DFT results

perovskite NaTaO3, (001) film at -1% biaxial strain, space group Pnma, pseudocubic axes a ≤ b by DFT-PBEsol (remark: the same calculation in r2SCAN+rVV10 missed its lab check; r2SCAN+rVV10 missed a lab check of how strain shifts anatase's soft mode; the soft mode is very sensitive to the pseudopotentials) -> soft-mode frequency along a 94 cm-1, soft-mode frequency along b 94 cm-1, soft-mode frequency along c 62 cm-1, soft-mode share of the ionic permittivity along a 0.38, soft-mode share of the ionic permittivity along b 0.38, soft-mode share of the ionic permittivity along c 0.37
one Pd atom on free-standing monolayer graphene with a single C vacancy at 6% biaxial stretching by r2SCAN+rVV10 (remark: this method missed its lab check) -> binding energy (at its deepest site, against the free atom, positive if bound) 6.60 eV, energy relative to the free atom (at the transition state for passing through) -5.42 eV, energy relative to bulk Pd (at its deepest site) -2.16 eV, energy relative to bulk Pd (at the transition state for passing through) -0.99 eV, energy relative to an adatom on the pristine sheet (at its deepest site) -4.65 eV, energy relative to an adatom on the pristine sheet (at the transition state for passing through) -3.48 eV
native oxide of tungsten, modeled as amorphous WO3 with 4.1 OH per nm², MoCl5 adsorbed on a full inhibitor layer of butanethiol (bound by BuSH + OH* → C4H9S* + H2O; 4.1 per nm²), 1.46 nm² periodic slab model by transition-state theory on rev-vdW-DF2//r2SCAN+rVV10 (remark: not checked against measurements; one patch of a glass that a learned potential made; with estimated vibrations) -> log10 of the rate constant of molecular desorption in s⁻¹ (250 °C) 12.6
niobium phosphide NbP (I41md, #109), isolated [100] wire in vacuum, 1.21 nm in diameter,, wire stoichiometry Nb12P12, 24 atoms in the 1D unit cell by DFT-r2SCAN (remark: magnetic here, unlike the bulk, perhaps spuriously) -> mean change in bond length on relaxing from the ideal cut -1.2 %, largest distance between nuclei across the wire 11.6 Å
c-In2O3, Mo(In), on In bonded to 6 O at 2.19 Å on average, magnetization 0 μB per cell at charge +3 and 1 μB per cell at charge +2 by DFT-HSE06 (remark: such energies were too low in their lab check) -> vertical emission energy if radiative (electron capture at charge +3) 0.09 eV, vertical photoionization energy (electron release from charge +2) 1.88 eV
AlI* on Al/Sc-terminated Al3Sc(111) by rev-vdW-DF2 -> shortest bond from adsorbate Al to surface Al 2.60 Å, Al-I bond length within the adsorbate 2.52 Å
clean Ru(0001), Cu atom (in C5H7CuO2; bonded to O, and to 3 Ru of the surface) of the adsorbed product of the step Cu(acac)2 → Cu(acac)* + acac*, surface coverage 0.99 nm⁻² by PBEsol ΔSCF on r2SCAN+rVV10 geometries (remark: not checked against measurements; the product may have lower forms; less sure for a transition metal in a compound) -> core-level Cu 2p3/2 binding-energy shift (relative to Cu bonded to 2 O and 2 C in gaseous Cu(hfac)(vtms), after adding the adsorbate-free surface's work function) -2.43 eV
CH3CH(a) → CH3(a) + CH(a) at the Si-terminated MoSi2(112) surface, tetragonal polymorph by RPBE//rev-vdW-DF2 -> activation barrier from the adsorbed reactant 1.83 eV
SiHMe3 adsorbed on Si(100)-(2×1), with one NH2 and one H on each dimer, and every NH2 on the same side of the row, molecular adsorption, coverage 0.85 nm⁻² by r2SCAN+rVV10 (remark: not checked against measurements) -> adsorption energy (negative if bound) -0.38 eV
gaseous PI, name: phosphorus monoiodide by B2GP-PLYP-D3(BJ)//ωB97X-D3(BJ) (remark: not checked against measurements) -> vertical ionization energy 8.61 eV, adiabatic ionization energy 8.57 eV, vertical electron affinity 1.23 eV, adiabatic electron affinity 1.36 eV, anion vertical detachment energy 1.39 eV
amorphous SiO2 with 4.1 OH per nm², etch step (*O)3Si(OH) + HF(g) → (*O)3SiF + H2O(g) (HF replacing OH, with a neighbouring group of the surface as the proton's relay), at a site where one Si atom starts bonded to O at 1.59, O at 1.61, O at 1.64, O at 1.65 Å, 1.45 nm² cell by ωB97M-V//r2SCAN+rVV10 (remark: not checked against measurements; one patch of a glass that a learned potential made; one site of one small amorphous model; the surface is metastable, as it has a lower form) -> adsorption energy before reaction (negative if bound) -0.70 eV, reaction energy (from the separated reactants to the separated products) -0.33 eV, reaction energy (from the separated reactants to the adsorbed products, before desorption) -0.38 eV, desorption energy of the gaseous product 0.05 eV
SiN on Mo(110) by RPBE//rev-vdW-DF2 (remark: the same calculation in rev-vdW-DF2 missed its lab check) -> formation energy (against NH3(g), SiH4(g) and H2(g)) -0.99 eV
V_O + H + F complex near the a-Al2O3/a-InGaZnO4 interface, 2.0 Å into the a-Al2O3 from interface 1 by DFT-r2SCAN (remark: one site in one model; this method missed its lab check) -> O-H bond length (charge state +2) 0.971 Å, harmonic O-H stretch wavenumber (charge state +2) 3665 cm-1, anharmonic O-H stretch wavenumber (charge state +2) 3481 cm-1, harmonic O-D stretch wavenumber (charge state +2) 2668 cm-1, anharmonic O-D stretch wavenumber (charge state +2) 2570 cm-1
parallel bilayer of boron phosphide on MoS2 in AbA Bc stacking, site letters run upward, cations lowercase and anions uppercase, layers constrained to equal in-plane lattice constants by optB86b-vdW (remark: not checked against measurements) -> valence band maximum relative to the vacuum above -5.270 eV, conduction band minimum relative to the vacuum above -4.435 eV
OSG network (SiCOH) of composition Si30C10O55H30 with a third as many CH3 groups as silicon atoms, one N2 molecule, at the bottleneck of one simulation cell, centered 1.34 Å from the nearest atom of the unperturbed glass, shortest guest–host contact N···H 2.47 Å by PBE0-D3(BJ) on r2SCAN+rVV10 geometries (remark: not checked against measurements; the glass is a bond-switching model) -> barrier to permeation (highest point of the easiest path through the glass, relative to the free gas) 0.55 eV
low-density a-InGaZnO4 (ρ = 5.53 g/cm³), Zn atom (with a share of the trapped electrons; neighbours O at 1.97, 1.98 and 2.10 Å; nearest metal Ga at 2.34 Å; 3.58 Å from the defect) at interstitial H (charge -1; as a hydroxyl; nearest metals In at 2.5 Å, Ga at 2.6 Å, In at 2.8 Å, In at 2.8 Å and Zn at 2.9 Å) by HSE06 on r2SCAN geometries (remark: such values missed their lab check; a learned potential made the glass; it may ionize in a larger cell; metals trap two of the electrons, and in HSE06 such forms are almost never as stable as charge +1) -> quadrupole coupling C_Q of ⁶⁷Zn 21.2 MHz, field-gradient asymmetry η 0.68
substitutional defect Ga_S in an unsupported 2H-WS2 sheet one monolayer thick by DFT-HSE06 (remark: such values missed their lab check) -> transition level above valence band (-1/-2) 2.85 eV, transition level below conduction band (-1/-2) -0.49 eV, transition level relative to the vacuum level (-1/-2) -3.26 eV
gas-phase DEA reaction NbOCl3 + e⁻ → NbOCl2 + Cl⁻ by CCSD(T)//ωB97X-D3(BJ) (remark: not checked against measurements; some of this molecule's thresholds have a large triples correction) -> thermochemical threshold energy at 0 K 0.94 eV
Nb_4 on single-layer MoS2, minimum-energy configuration found, non-reacted with the surface by DFT-PBEsol (remark: the same calculation in r2SCAN+rVV10 missed its lab check; rests on an intact structure that is metastable against reacting with the surface; the program warned about an electronic state) -> binding energy per atom against free atoms (positive if bound) 5.28 eV
the gas-phase dissociative electron attachment e⁻ + SnH3Cl → SnH2Cl + H⁻ by CCSD(T)//ωB97X-D3(BJ) (remark: not checked against measurements) -> thermochemical threshold energy at 0 K 2.45 eV
clean TiN(100), reaction pyrrole → C4H4N* + H* (by C-H scission, with the H going to the surface's N), 1.16 nm² periodic slab model by r2SCAN+rVV10 (remark: this method missed its lab check on barriers; its electronic state is in doubt) -> activation barrier (from the adsorbed state) 1.29 eV, transition-state energy (relative to the separated reactants) 0.49 eV
W (Im-3m), jump of one solute Mn atom into a neighboring W vacancy, 2.74 Å jump with fractional vector 0.5, 0.5, 0.5 by DFT-PBEsol (remark: not checked against measurements) -> energy barrier 1.09 eV
Ir adatom on C/Ir(111) at a precoverage of 3.9 C per nm², periodic surface cell of 1.03 square nanometres by RPBE//rev-vdW-DF2 (remark: the same calculation in rev-vdW-DF2 missed its lab check on clean surfaces; the search may have missed a lower arrangement of the layer) -> formation energy (against Ir(s)) 1.53 eV, change in adsorption energy from the clean surface (positive if weaker) -0.19 eV
elementary step SiBr3CH3* + * → SiBr2CH3* + Br* on Mo3Si(110) with Si termination by r2SCAN+rVV10//rev-vdW-DF2 (remark: not checked against measurements; an adsorbed state has a lower form, perhaps behind a barrier) -> reaction energy (each species adsorbed separately) -1.17 eV